Simulation summary

tetragonal MgZn₄S₃Se₂ (space group #119), on the lattice of CdZn4S3Se2; DFT-PBEsol; bulk modulus 64 GPa
trigonal Fe₃CoPdMn intermetallic (space group #156), at 20 GPa; DFT-r2SCAN; change in volume -9.692 %
tetragonal mercury zinc selenide (HgZn₃Se₄) (space group #121); DFT-r2SCAN; bulk modulus 62 GPa
CuAu-type InGaAs₂; PET-MAD-S 1.6 (machine-learned potential); energy relative to the Cmmm structure -627.4 meV/atom
tetragonal calcium zirconium titanium nitride (Ca₂ZrTiN₄) (space group #99); DFT-PBEsol; volume 14.4 Å³/atom
orthorhombic PdSiTe (space group #29); DFT-r2SCAN; bulk modulus 102 GPa
orthorhombic TiNi₃ intermetallic (space group #59); DFT-PBEsol; lowest optical phonon at the zone centre (negative if imaginary) 135.9 cm⁻¹
cubic MgErNi₄ intermetallic (space group #216); DFT-r2SCAN; formation energy -0.42 eV/atom
orthorhombic Nb₃Mo₁₃ intermetallic (space group #38), at 5 GPa; DFT-HSE06; calculated band gap 0.00 eV
tetragonal strontium manganese germanide (SrMnGe) (space group #129); DFT-PBEsol; formation energy -0.30 eV/atom
orthorhombic UNi₂ intermetallic (space group #63); DFT-HSE06; density of states within about 0.2 eV of the Fermi level 0.622 states/eV per atom
orthorhombic barium indium copper sulfide (BaInCuS₃) (space group #63); DFT-r2SCAN; formation energy -1.21 eV/atom